Crystal & System & Method & Remark & Result \\
\hline
hydroxylated (101) face of α-cristobalite (SiO2) bearing 4.9 Q³ silanols per nm² & etch step (*O)3Zr(OH) + HF(g) → (*O)3ZrF + H2O(g) (HF replacing OH; Zr in place of the reacting Si atom), periodic slab with a lateral area of 1.63 nm² & HSE06-D3(BJ)//r2SCAN+rVV10 with a CCSD(T) cluster correction & r2SCAN+rVV10 missed its lab check on barriers; a barrierless path may exist; a higher saddle may lie on the way; the saddle covers only a later part of the step & activation barrier (from the start of the path) 0.42 eV; transition-state energy (relative to the separated reactants) -1.13 eV; overall barrier (largest rise from any state to a later one, desorption included) 1.06 eV \\
hydrogen-terminated silicon (110) with one Si-H bond per top-layer atom & etch step (*Si)(*SiH)2SiCl + HCl(g) → (*SiH)2SiCl2 + *SiH (HCl breaking the Si-Si back bond), periodic slab with a lateral area of 1.25 nm² & RPBE//r2SCAN+rVV10 & r2SCAN+rVV10 missed its lab check on barriers & activation barrier (from the adsorbed state) 2.44 eV; transition-state energy (relative to the separated reactants) 2.44 eV; reverse barrier 2.54 eV \\
amorphous Si3N4 with 4.3 NH2 and 4.3 NH per nm² & reaction N-H* + Si3H8 → N-SiH2(SiH3)* + SiH4, 1.16 nm² cell & optB88-vdW//r2SCAN+rVV10 & r2SCAN+rVV10 missed its lab check on barriers; its edge-sharing tetrahedra may be unusually reactive; one patch of a glass that a learned potential made; other bonds change too; the saddle may be that of another motion; the slab has a lower form & activation barrier (from the adsorbed state) 1.22 eV; transition-state energy (relative to the separated reactants) 0.51 eV \\
4H-SiC(0001) slab whose top-layer Si atoms are each capped with a single H & etch step (*C)3SiH + HF(g) + H2O(g) → (*C)3SiF + H2(g) + H2O(g) (HF replacing H, with H2O as the proton's relay), periodic slab with a lateral area of 0.98 nm² & r2SCAN+rVV10 & this method missed its lab check on barriers; on the hexagonally stacked one of this polytype's two terraces & activation barrier (from the adsorbed state) 1.36 eV; transition-state energy (relative to the separated reactants) 0.71 eV; reverse barrier (from the adsorbed products) 2.33 eV \\
H-terminated Ge(110) except at the reaction site & reaction SiH2Cl* → SiH* + HCl(g) (elimination from an adsorbed fragment; the group's Cl leaves with one of its own H atoms) at two bonded surface atoms (Ge-SiH2Cl and Ge-H), 1.36 nm² slab cell & RPBE//r2SCAN+rVV10 & not checked against measurements & activation barrier 2.29 eV; reverse barrier (from the adsorbed products) 0.19 eV; overall barrier (largest rise from any state to a later one, desorption included) 2.29 eV \\
clean TiN(100) & reaction Ru(tmm)(CO)3 → Ru(tmm)(CO)2* + CO* (Ru(tmm)(CO)3 = tricarbonyl(trimethylenemethane)ruthenium) at a full inhibitor layer of pivalic acid (bound by tBuCOOH → C5H9O2* + ½ H2; 3.9 per nm²), lateral cell area: 1.78 nm² & rev-vdW-DF2//r2SCAN+rVV10 & not checked against measurements; from a constrained structure, not a true saddle; its electronic state is in doubt; the reference layer relaxed to a lower form & activation barrier (from the adsorbed state) 6.19 eV \\
amorphous Al2O3 with 7.2×10¹⁴ OH/cm² & reaction Ru(tmm)(CO)3 → Ru(tmm)(CO)2* + CO (Ru(tmm)(CO)3 = tricarbonyl(trimethylenemethane)ruthenium), lateral cell area: 1.11 nm² & rev-vdW-DF2//r2SCAN+rVV10 & r2SCAN+rVV10 missed its lab check on barriers; a lower path may exist; one patch of a glass that a learned potential made; the slab has a lower form & activation barrier (from the adsorbed state) 1.55 eV; transition-state energy (relative to the separated reactants) 0.87 eV \\
clean 2×1 surface of pseudomorphic Si0.5Ge0.5(001) with the Si in-plane lattice parameter (in-plane strain −2.0%) & reaction Ge (adatom) + Si (top layer) → Ge (top layer) + Si (adatom) (an adatom's exchange into the top layer), 2.36 nm² slab cell & rev-vdW-DF2//r2SCAN+rVV10 & not checked against measurements; one random arrangement of the alloy & activation barrier 1.07 eV; reverse barrier 0.75 eV \\
bare W(110) & reaction MoCl5 → MoCl4* + Cl* at a full inhibitor layer of butyl(dimethylamino)dimethylsilane (bound by SiMe2(nBu)(NMe2) → SiC8H20N* + ½ H2; 2.0 per nm²), less one molecule per cell,, 1.48 nm² cell & optB88-vdW//r2SCAN+rVV10 & not checked against measurements; from a constrained structure, not a true saddle; its electronic state is in doubt & activation barrier (from the adsorbed state) 0.41 eV \\
amorphous HfO2 with 6.7×10¹⁴ OH/cm² & reaction O-H* + HfI4 → O-HfI3* + HI, lateral cell area: 1.19 nm² & rev-vdW-DF2//r2SCAN+rVV10 & r2SCAN+rVV10 missed its lab check on barriers; one patch of a glass that a learned potential made & activation barrier (from the adsorbed state) 0.67 eV; transition-state energy (relative to the separated reactants) -1.73 eV \\
hydroxylated monoclinic ZrO2(-111), with 4.5 bridging OH per nm², carrying the product of O-H* + Ru(EtCp)2 → O-Ru(EtCp)* + EtCpH & reaction Ru(EtCp)* + H2 → RuH(EtCp)* + H* (with that H on an atom that held the fragment), lateral cell area: 1.33 nm² & HSE06-D3(BJ)//r2SCAN+rVV10 & not checked against measurements; the precursor's own reaction is doubtful & activation barrier (from the adsorbed state) 0.51 eV; transition-state energy (relative to the separated reactants) 0.30 eV; reaction energy (from the separated reactants to the adsorbed products) 0.00 eV \\
clean InP(110) & etch step HBr(g) → Br (on 1 In) + H (on 1 P) (HBr splitting its H-Br bond, starting over In and P), lateral cell area of 1.47 nm² & r2SCAN+rVV10 & not checked against measurements; no saddle was found; the barrier from the intact adsorbed state is unknown & activation barrier (from the start of the path) 0.00 eV \\
(2×1) oxygen-covered Mo(110) surface at half-monolayer coverage in threefold sites & reaction H2O → OH* + H* (dissociative adsorption), 1.12 nm² slab cell & r2SCAN+rVV10 & this method missed its lab check on barriers & activation barrier (from the adsorbed state) 0.32 eV; transition-state energy (relative to the separated reactants) -0.46 eV; reverse barrier 0.56 eV \\